First-principles data

Be deposited on amorphous ZrO2 / r2SCAN with HSE06 band edges (remark: a learned potential made the glass; doubtful) / hole barrier: 4.203 eV
Nb3Ga on O-terminated diamond(110) / r²SCAN / interface energy: -4.35 J/m²
PtTe2 monolayer contacted by Sb(01-12) / r2SCAN+rVV10 with HSE06 band edges (remark: this method failed a lab check: a barrier's change between two contacts, against spectra) / electron barrier: 0.544 eV / hole barrier: 0.107 eV
amorphous Si0.7Al0.3O1.85/MoS2 monolayer gate stack / dielectric-dependent PBE0 (remark: a learned potential made the glass; this method failed its lab check) / computed insulator gap: 8.938 eV
N_Ge or N_Si at the Si0.5Ge0.5/Ge(001) heterointerface, 1.55×10¹⁴/cm² / HSE (remark: another sort of site lies lower; the alloy is an ordered stand-in) / segregation energy (from the interior of Ge): -0.50 eV
ZnO(10-10)/RhF3(01-12) / r2SCAN+rVV10 / work of separation: 1.37 J/m² / shortest distance across: 1.93 Å / interface dipole: -2.16 eV
Fe(110)/polar orthorhombic hafnia-type ZrO2(210) / r2SCAN+rVV10 (remark: this method failed a lab check: a work of adhesion's change between two substrates) / work of separation: 1.73 J/m² / work of adhesion (at most twice the metal's surface energy): 1.73 J/m² / contact angle: 113 degrees; vs experiment: Fe on ZrO2: work of adhesion = 1.37 J/m² (liquid metal, in Ar + H2, sessile drop contact angle)
Fd-3m PrPt2(110) on Pnma YF3(010) / r2SCAN+rVV10 with HSE06 band edges (remark: this method failed a lab check: a barrier's change between two metals on one substrate; 4f levels left out) / electron barrier: 3.43 eV / hole barrier: 6.89 eV
orthorhombic BaTiO3(010)/SnO2(100) / r2SCAN+rVV10 / work of separation: 1.50 J/m² / shortest distance across: 2.01 Å / interface dipole: -1.80 eV
film of IrSi on Si(001), with Ba segregated at the interface / r²SCAN / interface energy: 1.10 J/m²
P in the Ru matrix (T = 600 K) / r²SCAN / free energy of segregation to grain boundaries: -1.267 eV / segregation energy at the deepest site: -1.818 eV / volume added per dissolved atom: -1.384 Å³
amorphous BeHfO3/4H-SiC gate stack / r²SCAN (remark: a learned potential made the glass) / insulator density: 7.036 g/cm³ / insulator's optical permittivity: 3.651
Pt in place of Ti at the interface of TiN(001) on Si(001), 1.35×10¹⁴ per cm² / HSE (remark: the contact is strongly strained; an idealized interface; the same calculation in r2SCAN failed its lab check) / segregation energy (from the interior of TiN): -4.35 eV
film of MoSi2 on ZnTe(110) / r2SCAN with HSE06 band edges (remark: this method failed a lab check: a barrier's change between two contacts on one III–V crystal; this method failed a lab check: a barrier's change between two nitrides or other such compounds on Si or Ge) / electron barrier: 1.31 eV / hole barrier: 0.65 eV
film of HfOs on α-Ga2O3(0001) / r²SCAN / interface energy: 0.25 J/m²
Ti dopant on the interfacial Ni site of the NiGe(101)/Ge(111) contact, 1.79×10¹⁴/cm² / r²SCAN (remark: an idealized interface; this method failed its lab check) / energy relative to the main interface site (in place of Ge, in the interior of Ge): 2.19 eV / energy relative to the main interface site (in place of Ni, in the second atomic layer of NiGe): 0.00 eV / energy relative to the main interface site (in place of Ge, in the third atomic layer of NiGe): -0.10 eV / energy relative to the main interface site (in place of Ni, in the interior of NiGe): 0.70 eV